Computed values

a Si dangling bond (backed by three C) with N in place of the Si near the interface of Al2O3 on 4H-SiC(0001), 0.9 Å into the 4H-SiC from interface 1, the Si face, (0001), of 4H-SiC against Al2O3; HSE06 (remark: one site in one model; not checked against measurements); passivation reaction energy (negative if exothermic) exchanging atoms with N2 molecules and Si (Fermi level at mid-gap of 4H-SiC) 2.96 eV